First-principles data

Formula	Symmetry	Case	Theory	Remark	Result
Al6Ni5Pt	P4/mmm	neutral nickel antisite on the platinum site (NiPt), 48-atom cell	HSE12s	-	density of states within about 0.4 eV of the Fermi level 0.275 states/eV per atom
CoMg	Fd-3m	neutral vacant cobalt site (VCo) (site 2 of 2), 24-atom cell, Mg-rich	r²SCAN	-	formation energy 0.84 eV
NbPt2S8Sn	C2/m	-	optB88-vdW	doubtful: the average over energy may be far from the value at the Fermi level itself, and can even change the other way	density of states within about 0.4 eV of the Fermi level 0.216 states/eV per atom
Al3Co8Si5	P1	-	N12	doubtful: it includes the strain energy of another functional's geometry	energy of mixing from CoSi and CoAl in the P213 structure -37.53 meV/atom
O4VZn2	C2/m	-	PBEsol	-	density of states within about 0.2 eV of the Fermi level 0.454 states/eV per atom; spin polarisation near the Fermi level 100 %; shear modulus (Hill average) 36.47 GPa; Young's modulus (Hill average) 97.17 GPa; largest spin moment on one atom 0.869 μB; Poisson's ratio (Hill average) 0.332
MoSeTe3W	Pm	-	r²SCAN+D3(BJ)	-	lattice constant a 6.202 Å; lattice constant b 3.436 Å; lattice constant c 14.12 Å; β of the conventional cell 94.39 °
In3Al3PAs5	R3	neutral P-on-Al antisite (site 2 of 3), 24-atom cell, from the pure elements	MACE-MPA-0 (machine-learned potential)	-	formation energy 2.16 eV
AlAu4Ga3Sr2	C222	indium substituting for gold (InAu) (site 3 of 3), 1 in 12	HSE06	-	density of states within about 0.4 eV of the Fermi level 0.354 states/eV per atom